| crystal | space group | case | functional | remark | ⁷³Ge A-tensor principal component with the smallest absolute value [MHz] | intermediate-magnitude principal value of the ⁷³Ge hyperfine tensor [MHz] | largest-magnitude principal value of the ⁷³Ge hyperfine tensor [MHz] |
|---|---|---|---|---|---|---|---|
| diamond-cubic Ge | - | oxygen-nitrogen pair (O_i–N_Ge), at the measured lattice, charge 0, spin 1/2, about C1 symmetry, nucleus: Ge with 4 Ge at 2.44 to 2.45 Å, 2.45 Å from the atom with the most spin | HSE | rough, as it's sensitive to the k-mesh; the isotropic part lacks core polarization | -0.26 | -1.22 | -6.98 |
| rutile GeO2 | P42/mnm | As on Ge's site next to a vacancy of Ge, charge -2, spin 1/2, about C1 symmetry, nucleus: Ge with 6 O at 1.74 to 1.97 Å, 1.91 Å from the atom with the most spin | HSE | the isotropic part lacks core polarization | 9.75 | 10.1 | 10.9 |
| zinc-blende SiGe | F-43m | Co on Si's site, an ordered alloy, charge 0, spin 1/2, about C3v symmetry, nucleus: Ge with 4 Si at 2.39 to 2.40 Å, 6.05 Å from the atom with the most spin, mean of 3 alike | HSE | may be spin-contaminated; the isotropic part lacks core polarization | -4.43 | -4.71 | -6.52 |